First-principles data

Calculations on La2MgGa in P4/mmm with r2SCAN yield an atomic volume of 29.1 Å³ per atom.
Calculations on CoPd$_2$Sn$_6$ in #14 with r2SCAN yield an atomic volume of 21.2 Å³ per atom.
With r2SCAN+U, we obtain for Li$_2$MnO$_8$Rh$_3$ in #166 an atomic volume of 10.6 Å³ per atom.
Calculations on FeNb$_4$Ni in #124 with r2SCAN yield an atomic volume of 15.7 Å³ per atom.